DFT results

Co₂Ge₃Ni₅Si [P3m1], +3.6% shear strain between [1-100] and [11-20] | MACE-MPA-0 (machine-learned potential) | energy relative to the unstrained cell 2.292 meV/atom | shear stress 1.664 GPa
Ga₂Mg₂S₅ [P3̄m1], +2% biaxial strain in the (0001) plane, other dimensions held | rev-vdW-DF2 | energy relative to the unstrained cell 6.777 meV/atom | mean in-plane stress, positive in tension 2.722 GPa
Co₃Mn [P6₃/mmc], -1% biaxial strain in the (0001) plane | MACE-MPA-0 (machine-learned potential) | energy relative to the unstrained cell 2.197 meV/atom | mean in-plane stress, positive in tension -3.263 GPa
Hg3GeO4 [P1], +0.75% biaxial strain in the (100) plane | rev-vdW-DF2 | energy relative to the unstrained cell 0.393 meV/atom | mean in-plane stress, positive in tension 0.666 GPa
AgPbSeF [P4/nmm], -2% biaxial strain in the (001) plane | PET-OMAD-S (machine-learned potential) | energy relative to the unstrained cell 4.378 meV/atom | mean in-plane stress, positive in tension -1.811 GPa
HfSnSe4 [P-3m1], +2% biaxial strain in the (0001) plane | DFT-LDA | energy relative to the unstrained cell 7.977 meV/atom | mean in-plane stress, positive in tension 2.641 GPa
Al₂CuPtTi₂ [P6̄m2], -0.8% uniaxial strain along [1-100] | EAM (force field) | energy relative to the unstrained cell 0.222 meV/atom | uniaxial stress, positive in tension -0.598 GPa
ordered Cd₀.₅Hg₀.₅Se₀.₅Te₀.₅ [Pmm2], +2% biaxial strain in the (010) plane | DFT (PBEsol) | energy relative to the unstrained cell 5.191 meV/atom | mean in-plane stress, positive in tension 1.389 GPa